Simulation summary

When tetragonal Cd2HgZnSe4 in I-4, no. 82 is calculated with r2SCAN, the average electron effective mass is 0.07 m0.
We ran PBEsol on tetragonal Sr4OSe3 in P4/mmm, no. 123 and found that its average electron effective mass is 0.42 m0.
When InGa2S2Se in Cm is calculated with rev-vdW-DF2, the average electron effective mass is 0.27 m0.
We ran r2SCAN+D3(BJ)-ATM on monoclinic InSbF6 in C2/m, no. 12 (remark: doubtful) and found that its average electron effective mass is 0.59 m0.
We ran LDA on trigonal RaSrPd2O6 in P3m1, no. 156 and found that its average electron effective mass is 3.24 m0.
We ran AM05 on cubic BaGeF6 in Fm-3m, no. 225 and found that its average electron effective mass is 0.66 m0.
We ran r2SCAN on TiCoBi in F-43m and found that its average electron effective mass is 1.95 m0.
We ran r2SCAN+D3(BJ)-ATM on Mg2Zn2CdO5 in Cm and found that its average electron effective mass is 0.26 m0.
When tetragonal ScAl4Sb5 in I-4, no. 82 is calculated with LDA (remark: doubtful), the average electron effective mass is 0.61 m0.
We ran PBEsol on orthorhombic Mg2Cd3ZnSe6 in C222, no. 21 and found that its average electron effective mass is 0.11 m0.
When rhombohedral Ga7N3SbAs3 in R3, no. 146 is calculated with TASK, the average electron effective mass is 0.08 m0.
When tetragonal B2NP in P-4m2, no. 115 is calculated with PBEsol+D4 (remark: doubtful), the average electron effective mass is 0.30 m0.
We ran r2SCAN+D4 on monoclinic Li2RbPSeS3 in Cm, no. 8 and found that its average electron effective mass is 0.63 m0.
When orthorhombic ScGa2AlN4 in Amm2, no. 38 is calculated with WC, the average electron effective mass is 0.24 m0.
When orthorhombic Bi4Te3S3 in Pmn21, no. 31 is calculated with HSE06+D3(BJ) (remark: doubtful), the average electron effective mass is 0.24 m0.
When trigonal KGaO2 in P-3m1, no. 164 is calculated with MGGAC, the average electron effective mass is 0.35 m0.